Gd$_3$InO [P$\bar{4}$m2]
functional: PBEsol
Hill-averaged shear modulus G$_H$: 51.01 GPa
Young's modulus (Voigt–Reuss–Hill average): 127.2 GPa
elastic stiffness c11: 157.8 GPa
elastic stiffness c12: 45.44 GPa
elastic stiffness c13: 47.76 GPa
elastic stiffness c33: 156.6 GPa

TiIrCoAl [F$\bar{4}$3m]
functional: PET-OMat-S (machine-learned potential)
Hill-averaged shear modulus G$_H$: 71.83 GPa
Young's modulus (Voigt–Reuss–Hill average): 191.7 GPa
elastic stiffness c11: 243.2 GPa
elastic stiffness c12: 167.5 GPa
elastic stiffness c44: 110.2 GPa
Poisson's ratio (Hill): 0.334

In4NP2As [Pmm2]
functional: GFN1-xTB (tight binding)
Hill-averaged shear modulus G$_H$: 15.20 GPa
Young's modulus (Voigt–Reuss–Hill average): 42.23 GPa
Poisson's ratio (Hill): 0.389
empirically estimated Vickers hardness: 2.295 GPa
polycrystalline P-wave velocity: 4.000 km/s
polycrystalline transverse sound velocity: 1.702 km/s

GaNbO$_4$ (gallium niobate) [P2/c]
functional: PBEsol
Hill-averaged shear modulus G$_H$: 78.51 GPa
Young's modulus (Voigt–Reuss–Hill average): 208.8 GPa
Poisson's ratio (Hill): 0.330
polycrystalline P-wave velocity: 7.225 km/s
polycrystalline transverse sound velocity: 3.641 km/s

ZrPdCu$_4$ [F$\bar{4}$3m]
functional: PET-OMat-S (machine-learned potential)
Hill-averaged shear modulus G$_H$: 52.68 GPa
Young's modulus (Voigt–Reuss–Hill average): 140.3 GPa
elastic stiffness c11: 210.2 GPa
elastic stiffness c12: 103.2 GPa
elastic stiffness c44: 52.13 GPa
Poisson's ratio (Hill): 0.332

TiSn$_2$S$_6$ [C2/m]
functional: rVV10
Hill-averaged shear modulus G$_H$: 19.78 GPa
Young's modulus (Voigt–Reuss–Hill average): 50.24 GPa
Poisson's ratio (Hill): 0.270

Mo$_2$TaW$_2$N$_5$ [P3m1]
functional: MACE-MPA-0 (machine-learned potential)
Hill-averaged shear modulus G$_H$: 174.5 GPa
Young's modulus (Voigt–Reuss–Hill average): 459.2 GPa
elastic stiffness c11: 635.6 GPa
elastic stiffness c12: 307.0 GPa
elastic stiffness c13: 263.8 GPa
elastic stiffness c33: 811.2 GPa

CdHfAs$_2$ [R$\bar{3}$m]
functional: SevenNet-l3i5 (machine-learned potential)
Hill-averaged shear modulus G$_H$: 17.52 GPa
Young's modulus (Voigt–Reuss–Hill average): 48.43 GPa
elastic stiffness c11: 100.7 GPa
elastic stiffness c12: 44.45 GPa
elastic stiffness c13: 57.59 GPa
elastic stiffness c33: 96.27 GPa

BeCdZn$_2$Te$_4$ [Cm]
functional: PET-OMat-S (machine-learned potential)
Hill-averaged shear modulus G$_H$: 21.26 GPa
Young's modulus (Voigt–Reuss–Hill average): 54.74 GPa
highest phonon frequency at q = 0 for the cell used in the calculation: 434.4 1/cm
energy relative to the composition-weighted average of BeZnTe$_2$ and CdZnTe$_2$ in their Cm forms: 23.72 meV per atom
Poisson's ratio (Hill): 0.288
polycrystalline P-wave velocity: 3.633 km/s

TiAuAl [F$\bar{4}$3m]
functional: LDA
Hill-averaged shear modulus G$_H$: 61.63 GPa
Young's modulus (Voigt–Reuss–Hill average): 161.2 GPa
elastic stiffness c11: 198.9 GPa
elastic stiffness c12: 110.3 GPa
elastic stiffness c44: 76.89 GPa

NbPd$_4$ [I4/m]
functional: PET-OMat-S (machine-learned potential)
Hill-averaged shear modulus G$_H$: 63.75 GPa
Young's modulus (Voigt–Reuss–Hill average): 171.6 GPa
elastic stiffness c11: 252.4 GPa
elastic stiffness c12: 132.7 GPa
elastic stiffness c13: 166.0 GPa
elastic stiffness c33: 236.8 GPa

PtZrF6 [R-3]
functional: SevenNet-0 (machine-learned potential)
remark: doubtful: it relaxed to a cell whose proportions differ from the given one's by over 8%
Hill-averaged shear modulus G$_H$: 10.50 GPa
Young's modulus (Voigt–Reuss–Hill average): 26.86 GPa
elastic stiffness c11: 30.31 GPa
elastic stiffness c12: 6.35 GPa
elastic stiffness c13: 19.00 GPa
elastic stiffness c33: 50.36 GPa

Pb5S4Se [I4/mmm]
functional: PBEsol
Hill-averaged shear modulus G$_H$: 32.27 GPa
Young's modulus (Voigt–Reuss–Hill average): 81.78 GPa
elastic stiffness c11: 99.68 GPa
elastic stiffness c12: 60.80 GPa
elastic stiffness c13: 14.90 GPa

CaRuGa2 [P4/mmm]
functional: PET-OMAD-S (machine-learned potential)
Hill-averaged shear modulus G$_H$: 53.92 GPa
Young's modulus (Voigt–Reuss–Hill average): 134.9 GPa
elastic stiffness c11: 155.2 GPa
elastic stiffness c12: 59.33 GPa
elastic stiffness c13: 67.86 GPa
elastic stiffness c33: 115.9 GPa

SnBr$_2$I$_2$ [C2/c]
functional: SevenNet-0+D3(BJ) (machine-learned potential)
Hill-averaged shear modulus G$_H$: 3.93 GPa
Young's modulus (Voigt–Reuss–Hill average): 10.35 GPa
Poisson's ratio (Hill): 0.316

In$_2$Al$_2$PSb$_3$ [P3m1]
functional: PET-MAD-S 1.6 (machine-learned potential)
Hill-averaged shear modulus G$_H$: 24.61 GPa
Young's modulus (Voigt–Reuss–Hill average): 63.60 GPa
elastic stiffness c11: 86.04 GPa
elastic stiffness c12: 36.36 GPa
elastic stiffness c13: 27.06 GPa
elastic stiffness c33: 106.6 GPa

SrH$_2$PbO$_2$BrCl [Cm]
functional: PBEsol
Hill-averaged shear modulus G$_H$: 12.35 GPa
Young's modulus (Voigt–Reuss–Hill average): 32.49 GPa
highest phonon frequency at q = 0 for the cell used in the calculation: 3617 1/cm
energy relative to the composition-weighted average of SrH$_2$PbO$_2$Br$_2$ and SrH$_2$PbO$_2$Cl$_2$ in their Cm forms: 4.478 meV per atom
Poisson's ratio (Hill): 0.316
polycrystalline P-wave velocity: 3.004 km/s

WTiC [P-3m1]
functional: PET-MAD-S 1.6 (machine-learned potential)
Hill-averaged shear modulus G$_H$: 107.8 GPa
Young's modulus (Voigt–Reuss–Hill average): 276.5 GPa
elastic stiffness c11: 394.2 GPa
elastic stiffness c12: 114.7 GPa
elastic stiffness c13: 124.2 GPa
elastic stiffness c33: 395.5 GPa

NaGaIn$_2$F$_6$ [R$\bar{3}$m]
functional: PET-MAD-S 1.6 (machine-learned potential)
Hill-averaged shear modulus G$_H$: 18.25 GPa
Young's modulus (Voigt–Reuss–Hill average): 49.11 GPa
Poisson's ratio (Hill): 0.345
polycrystalline P-wave velocity: 3.983 km/s
polycrystalline transverse sound velocity: 1.935 km/s
θ$_D$ from the mean sound velocity: 263.3 K

ScInY$_2$N$_4$ [C2/m]
functional: PBEsol
Hill-averaged shear modulus G$_H$: 108.4 GPa
Young's modulus (Voigt–Reuss–Hill average): 270.7 GPa
Poisson's ratio (Hill): 0.249
polycrystalline P-wave velocity: 7.196 km/s
polycrystalline transverse sound velocity: 4.162 km/s

Sr$_2$AgZn [Amm2]
functional: PET-OMAD-S (machine-learned potential)
Hill-averaged shear modulus G$_H$: 11.78 GPa
Young's modulus (Voigt–Reuss–Hill average): 30.86 GPa
Poisson's ratio (Hill): 0.310
polycrystalline P-wave velocity: 2.990 km/s
polycrystalline transverse sound velocity: 1.570 km/s
θ$_D$ from the mean sound velocity: 167.7 K

Sr$_2$CaSSe$_2$ [C2/c]
functional: PET-OMat-S (machine-learned potential)
Hill-averaged shear modulus G$_H$: 29.77 GPa
Young's modulus (Voigt–Reuss–Hill average): 72.96 GPa
highest phonon frequency at q = 0 for the cell used in the calculation: 218.4 1/cm
energy relative to the composition-weighted average of Sr$_3$SSe$_2$ and Ca$_3$SSe$_2$ in their Immm forms: 12.66 meV per atom
Poisson's ratio (Hill): 0.225
polycrystalline P-wave velocity: 4.625 km/s

InGaAlP$_3$ [Cmc2$_1$]
functional: PET-MAD-S 1.6 (machine-learned potential)
Hill-averaged shear modulus G$_H$: 41.35 GPa
Young's modulus (Voigt–Reuss–Hill average): 104.7 GPa
Poisson's ratio (Hill): 0.266
empirically estimated Vickers hardness: 6.245 GPa
polycrystalline P-wave velocity: 5.830 km/s
polycrystalline transverse sound velocity: 3.291 km/s

Sr2GaPO6 [Fm-3m]
functional: PET-OMAD-S (machine-learned potential)
Hill-averaged shear modulus G$_H$: 119.9 GPa
Young's modulus (Voigt–Reuss–Hill average): 296.9 GPa
Poisson's ratio (Hill): 0.238
polycrystalline P-wave velocity: 7.650 km/s
polycrystalline transverse sound velocity: 4.486 km/s
θ$_D$ from the mean sound velocity: 679.1 K